DFT results

We ran r2SCAN+rVV10 shifted to the HSE06 gap on Cl6HgLiPa in No. 163 and found that its zero-frequency electronic refractive index is 1.82, its clamped-ion dielectric permittivity ε(∞) is 3.32, its real refractive index (589 nm) is 1.99, its long-wavelength birefringence is 0.046, its birefringence at 589 nm is 0.178 and its photon energy hν at the 1 per micron onset of direct absorption is 2.30 eV.
When Sr2MgZn4Si3 in P-4m2 is calculated with r2SCAN, the 4d-projected local density of states at the Fermi level per eV per strontium atom is 0.35, the 3d-projected local density of states at the Fermi level per eV per zinc atom is 0.011 and the 3p-projected local density of states at the Fermi level per eV per silicon atom is 0.30.
When BaBi2O6 in No. 70 is calculated with r2SCAN (remark: elastically unstable), the calculated density is 6.92 g/cm3.
We ran r2SCAN on Ge3ZnZr5 in No. 193 and found that its absolute value of the nuclear quadrupole coupling constant of germanium is 21.4 MHz and its highest nuclear quadrupole resonance frequency of germanium is 3.28 MHz.